Simulation summary

LiB₆O₉F in Pna2₁; r²SCAN; shear modulus: 21.1 GPa; Young's modulus: 52.3 GPa; Poisson ratio: 0.24; density: 2.21 g/cm³; hydrostatic bulk modulus: 30.9 GPa; universal anisotropy index: 3.3
LaBaSb₂Se₆ in P2₁/c; r2SCAN+rVV10; band centre from the valence band top (filled shells, Sb 5s): -8.69 eV; electrons per atom (filled shells, Sb 5p): 2.5; electrons per atom (filled shells, Se 4p): 4.6; band centre from the valence band top (filled shells, Se 4p): -2.71 eV
Np₂O₅Cl₄ in P1̄; r2SCAN+rVV10 shifted to the HSE06 gap; refractive index at long wavelengths: 2.13; electronic permittivity: 4.55; refractive index at 589 nm: 2.48; birefringence at long wavelengths: 0.303; birefringence at 589 nm: 0.788; onset of direct absorption at 1 per μm: 2.28 eV
Sn₂ScMnTe₅ in Cmc2₁; r2SCAN+rVV10; electrons per atom (filled shells, Mn 3d): 5.4; band centre from the Fermi level (filled shells, Mn 3d): -3.17 eV; electrons per atom (filled shells, Sc 3d): 1.7; band centre from the Fermi level (filled shells, Sc 3d): -1.92 eV; electrons per atom (filled shells, Sn 5s): 1.8; band centre from the Fermi level (filled shells, Sn 5s): -5.95 eV